compound & symmetry & system & method & defect formation energy [eV] \\
\hline
Pb3Sn2HgTe6 & Pm & neutral H interstitial, 24-atom cell, from the pure elements & PBEsol & 1.06 \\